Simulation summary

Within r2SCAN+rVV10, Sn4Se4Br [P-3m1] is found to have a width of the hyperbolic range of photon energy of 0.00 eV, a chroma C* of 6, a lightness L* of 68, a redness a* of 3, a yellowness b* of -5 and a least plasma energy over polarisations of 2.11 eV.

ThMnAl [Imma, orthorhombic] was studied in r2SCAN, where its width of the hyperbolic range of photon energy equals 0.00 eV, its chroma C* equals 1, its lightness L* equals 83.3, its redness a* equals 0.00, its yellowness b* equals -1 and its least plasma energy over polarisations equals 3.25 eV.

La3ZnSi3 [Imm2] was studied in r2SCAN, where its width of the hyperbolic range of photon energy equals 0.00 eV, its chroma C* equals 5, its lightness L* equals 73.4, its redness a* equals 3, its yellowness b* equals 4 and its least plasma energy over polarisations equals 0.64 eV.

LuRe$_2$ [P6$_3$/mmc, hexagonal] was studied in r2SCAN, where its width of the hyperbolic range of photon energy equals 0.00 eV, its chroma C* equals 6, its lightness L* equals 83.1, its redness a* equals 1, its yellowness b* equals 6 and its least plasma energy over polarisations equals 3.98 eV.